Simulation summary

| Formula | Symmetry | System | Functional | Remark | Result |
|---|---|---|---|---|---|
| ilmenite CdSnO3 | R-3 | (11-20) surface, 8.2 Å film | PBE0 | - | IP 8.2 eV |
| In4PAsSb2 | P3m1 | neutral Sb-on-As antisite, under -0.75% of biaxial strain in the (0001) plane (on the ordered crystal's own axes), 32-atom cell, from the pure elements | GGA-PBEsol | - | E_form 0.4 eV |
| BiSi15 | P1 | intermediate pair configuration | r²SCAN | doubtful: the reference from which the result counts may be unsound | defect–defect interaction energy (negative if attractive) 0.305 eV |
| SnSiGe2 | P3m1 | - | MACE-MPA-0 (machine-learned potential) | - | volume per atom 26 Å3/atom |